With r2SCAN-D4//ωB97X-D3(BJ), we obtain for the SiF2(NCO) + F channel of gas-phase SiF3(NCO) dissociation (remark: not checked against measurements) a dissociation energy at 0 K of 6.82 eV.

Calculations on W(CO)3(N2) → W(CO)3 + N2 (gas phase) with PBE0-D3(BJ)//ωB97X-D3(BJ) (remark: not checked against measurements) yield a dissociation energy at 0 K of 1.14 eV.